{"formula": "SrN3Cl", "sg": "P2_1/m, No. 11", "xc": "r²SCAN+D3(BJ)", "lowest zone-center optical phonon frequency (negative if imaginary) [1/cm]": 83.40, "direction-averaged optical dielectric constant": 3.088, "static refractive index n(0) averaged over directions": 1.757}
{"formula": "ScRhNi2", "sg": "P4/mmm, No. 123", "case": "lattice parameters set to ScRhPt2 values", "xc": "DFT-r2SCAN", "lowest zone-center optical phonon frequency (negative if imaginary) [1/cm]": 97.38}